DFT results

polar orthorhombic (Pca21) HfO2 with Sr on 3.12% of the cation sites and compensating vacancies on 1.56% of the O sites ((001) film at -1% biaxial strain, one quasi-random Hf31SrO63 cell, single domain, axis 1 the long one and 3 along the polarization as counted from fluorite) was studied in r2SCAN meta-GGA (remark: not checked against measurements), where its e33 piezoelectric coefficient equals -0.97 C m⁻², its e31 piezoelectric coefficient equals -1.26 C m⁻², its e32 piezoelectric coefficient equals -1.49 C m⁻², its e15 piezoelectric coefficient equals -0.17 C m⁻² and its e24 piezoelectric coefficient equals 0.61 C m⁻².